Computed values

Calculations on the reaction Ga(en)* + 3 F* → Ga vacancy + GaF3(en)(g) (en = ethylenediamine) at a top Ga atom (originally bonded to 5 F) on GaF3(01-12) at its fivefold site (2.01 nm² cell) with rev-vdW-DF2//r2SCAN+rVV10 (remark: not checked against measurements) yield a desorption energy (E$_{des}$) of the etch product of 4.96 eV.